Computed values

1. reaction C6H6* → cyclo[CCHCHCHCHCH]* + H* on Mo/Si-terminated tetragonal MoSi2(110): rev-vdW-DF2 C-H distance in the transition state (breaking bond) 1.78 Å, magnitude of the transition state's imaginary frequency (rigid slab) 761 cm-1, net Bader charge on the adsorbate in the transition state -1.66 e, zero-point correction to the forward barrier -0.23 eV
2. reaction Rh(CH2CHCHCH2)(Cp)* → Rh(cyclo[CCHCHCHCH])(CH2CHCHCH2)* + H* on Rh(211) precovered with 7.9 O per nm², in-plane cell area 1.78 nm²: rev-vdW-DF2 (remark: the surface itself rearranges; the layer rearranges into a higher form than its reference, and a lower one may exist) C-H distance in the transition state (breaking bond) 1.65 Å, magnitude of the transition state's imaginary frequency (rigid slab) 530 cm-1, net Bader charge on the adsorbate in the transition state 0.24 e, zero-point correction to the forward barrier -0.18 eV
3. the reaction CH3OH* → CH2OH* + H* on Ru(0001) precovered with 1.3 (Cp) per nm², 1.59 nm² cell: rev-vdW-DF2 C-H distance in the transition state (breaking bond) 1.47 Å, magnitude of the transition state's imaginary frequency (rigid slab) 952 cm-1, net Bader charge on the adsorbate in the transition state -0.16 e, zero-point correction to the forward barrier -0.16 eV
4. the reaction C2H4* → CH2CH* + H* on Si-terminated HfSi(210) (axes b < c < a): rev-vdW-DF2 C-H distance in the transition state (breaking bond) 1.66 Å, magnitude of the transition state's imaginary frequency (rigid slab) 1000 cm-1, net Bader charge on the adsorbate in the transition state -0.97 e, zero-point correction to the forward barrier -0.20 eV
5. conversion of adsorbed CHCHCHCHCCH and adsorbed oxygen into adsorbed CHCHCCHCCH and adsorbed OH on Ir(100): rev-vdW-DF2 C-H distance in the transition state (breaking bond) 1.34 Å, H-O distance in the transition state (forming bond) 1.30 Å, magnitude of the transition state's imaginary frequency (rigid slab) 1441 cm-1, net Bader charge on the adsorbate in the transition state -1.30 e, zero-point correction to the forward barrier -0.16 eV
6. loss of one H atom from adsorbed Ti(CH$_3$) to the Si/Ti-terminated Ti$_5$Si$_3$(0001) surface, leaving Ti(CH$_2$)* and H*: rev-vdW-DF2 (remark: the program warned about an electronic state) C-H distance in the transition state (breaking bond) 1.37 Å, magnitude of the transition state's imaginary frequency (rigid slab) 796 cm-1, zero-point correction to the forward barrier -0.13 eV
7. the reaction Mo(CH2CHCHCH2)3* + O* → Mo(CH2CHCHCH2)2(CH2CHCCH2)* + OH* on Mo(110) precovered with 9.1 O per nm², 1.75 nm² cell: rev-vdW-DF2 C-H distance in the transition state (breaking bond) 1.42 Å, H-O distance in the transition state (forming bond) 1.28 Å, magnitude of the transition state's imaginary frequency (rigid slab) 1407 cm-1, net Bader charge on the adsorbate in the transition state -1.82 e, zero-point correction to the forward barrier -0.15 eV
8. CH$_3$CCHC(CH$_2$)O(ads) → CH$_2$CCHC(CH$_2$)O(ads) + H(ads) on Al/Cu-terminated η2-CuAl(001) in the b < c < a axis setting: rev-vdW-DF2 C-H distance in the transition state (breaking bond) 1.58 Å, magnitude of the transition state's imaginary frequency (rigid slab) 1160 cm-1, net Bader charge on the adsorbate in the transition state -2.15 e, zero-point correction to the forward barrier -0.19 eV
9. reaction NiCp(NO)* → Ni(cyclo[CCHCHCHCH])(NO)* + H* on Al/Ni-terminated NiAl(110) precovered with 12.8 Al per nm², in-plane cell area 0.94 nm²: rev-vdW-DF2 (remark: the surface itself rearranges; the barrier may be too low, as DFT didn't follow the whole path) C-H distance in the transition state (breaking bond) 1.65 Å, magnitude of the transition state's imaginary frequency (rigid slab) 947 cm-1, zero-point correction to the forward barrier -0.15 eV
10. reaction Co(iPr-amd)2* → Co(CH3CH(CH2)NC(CH3)NCH(CH3)CH3)(iPr-amd)* + H* on Co/Si-terminated CoSi(100) precovered with 0.6 iPr-amd per nm², 1.56 nm² cell, iPr-amd: N,N'-diisopropylacetamidinate: rev-vdW-DF2 (remark: the barrier may be far too high, as the path may not begin at the reactant's lowest pose) C-H distance in the transition state (breaking bond) 1.57 Å, magnitude of the transition state's imaginary frequency (rigid slab) 725 cm-1, net Bader charge on the adsorbate in the transition state -0.45 e, zero-point correction to the forward barrier -0.12 eV
11. reaction Sc(MeCp)3* → Sc(cyclo[C(CH2)CHCHCHCH])(MeCp)2* + H* on Al/Sc-terminated Al3Sc(111) precovered with 3.4 C2H5 per nm², in-plane cell area 2.03 nm²: rev-vdW-DF2 (remark: the surface itself rearranges; the layer rearranges into a higher form than its reference, and a lower one may exist) C-H distance in the transition state (breaking bond) 1.69 Å, magnitude of the transition state's imaginary frequency (rigid slab) 1035 cm-1, net Bader charge on the adsorbate in the transition state -1.04 e, zero-point correction to the forward barrier -0.18 eV
12. loss of one H atom from adsorbed CH$_3$CHNHCH$_3$ to the Co/Si-terminated CoSi$_2$(110) surface, leaving CH$_3$CNHCH$_3$* and H*: rev-vdW-DF2 C-H distance in the transition state (breaking bond) 1.64 Å, magnitude of the transition state's imaginary frequency (rigid slab) 738 cm-1, net Bader charge on the adsorbate in the transition state -0.83 e, zero-point correction to the forward barrier -0.17 eV
13. the reaction CH3CHCH2* → CH3CHCH* + H* on Al/Cu-terminated θ-CuAl2(101): rev-vdW-DF2 C-H distance in the transition state (breaking bond) 1.47 Å, magnitude of the transition state's imaginary frequency (rigid slab) 966 cm-1, net Bader charge on the adsorbate in the transition state -1.00 e, zero-point correction to the forward barrier -0.13 eV
14. elementary step Ni(CH$_2$CHCH$_2$)$_2$* → Ni(CH$_2$CHCH$_2$)(CH$_2$CHCH)* + H* on NiSi(111) (Ni/Si termination, CH$_2$CHCH$_2$ precoverage 1.7 nm⁻²), in-plane cell area 1.16 nm²: rev-vdW-DF2 (remark: the layer rearranges into a higher form than its reference, and a lower one may exist) C-H distance in the transition state (breaking bond) 1.88 Å, magnitude of the transition state's imaginary frequency (rigid slab) 613 cm-1, net Bader charge on the adsorbate in the transition state -2.14 e, zero-point correction to the forward barrier -0.14 eV
15. Pt(CH$_3$)$_2$(CO)$_2$* ⟶ Pt(CH$_2$)(CH$_3$)(CO)$_2$* + H* on a 5.7 nm⁻² Cl-precovered, Si-terminated PtSi(011) surface (b < a < c), in-plane cell area 1.58 nm²: rev-vdW-DF2 (remark: the surface itself rearranges) C-H distance in the transition state (breaking bond) 1.31 Å, magnitude of the transition state's imaginary frequency (rigid slab) 606 cm-1, net Bader charge on the adsorbate in the transition state -0.19 e, zero-point correction to the forward barrier -0.16 eV
16. reaction ZrCpCl3* → Zr(cyclo[CCHCHCHCH])Cl3* + H* on Si-terminated ZrSi2(021) (axes c < a < b): rev-vdW-DF2 (remark: the barrier may be too low, as DFT didn't follow the whole path) C-H distance in the transition state (breaking bond) 1.58 Å, magnitude of the transition state's imaginary frequency (rigid slab) 490 cm-1, net Bader charge on the adsorbate in the transition state -0.97 e, zero-point correction to the forward barrier -0.18 eV
17. reaction Ti(N(CH3)2)3(Cp)* → Ti(CH3NCH2)(N(CH3)2)2(Cp)* + H* on N/Ti-terminated TiN(100): rev-vdW-DF2 (remark: the barrier may be too low, as DFT didn't follow the whole path) C-H distance in the transition state (breaking bond) 1.50 Å, magnitude of the transition state's imaginary frequency (rigid slab) 1065 cm-1, net Bader charge on the adsorbate in the transition state -0.66 e, zero-point correction to the forward barrier -0.14 eV
18. reaction Pt(Cp)* → Pt(cyclo[CCHCHCHCH])* + H* on Pt(111): rev-vdW-DF2 (remark: the barrier may be too low, as DFT didn't follow the whole path) C-H distance in the transition state (breaking bond) 1.58 Å, magnitude of the transition state's imaginary frequency (rigid slab) 803 cm-1, net Bader charge on the adsorbate in the transition state 0.13 e, zero-point correction to the forward barrier -0.18 eV
19. reaction Ni(CH2CHCH2)(Cp)* → Ni(CH2CCH2)(Cp)* + H* on Ni-terminated δ-Ni2Si(100) (axes b < a < c) precovered with 1.9 CH2CHCH2 per nm², in-plane cell area 1.05 nm²: rev-vdW-DF2 (remark: the layer rearranges into a higher form than its reference, and a lower one may exist; close to its periodic image, so may depend on the cell's size; DFT didn't follow the whole path) C-H distance in the transition state (breaking bond) 1.80 Å, magnitude of the transition state's imaginary frequency (rigid slab) 520 cm-1, net Bader charge on the adsorbate in the transition state -0.72 e, zero-point correction to the forward barrier -0.20 eV
20. the reaction tmm* → CH2C(CH)CH2* + H* on Hf/N-terminated HfN(100), tmm: trimethylenemethane: rev-vdW-DF2 C-H distance in the transition state (breaking bond) 1.94 Å, magnitude of the transition state's imaginary frequency (rigid slab) 747 cm-1, net Bader charge on the adsorbate in the transition state -1.64 e, zero-point correction to the forward barrier -0.17 eV
21. C$_2$H$_2$* → CHC* + H* on the Si/Ti-terminated C54-TiSi$_2$(131) surface (lattice parameters a < b < c): rev-vdW-DF2 C-H distance in the transition state (breaking bond) 1.78 Å, magnitude of the transition state's imaginary frequency (rigid slab) 880 cm-1, net Bader charge on the adsorbate in the transition state -2.16 e, zero-point correction to the forward barrier -0.22 eV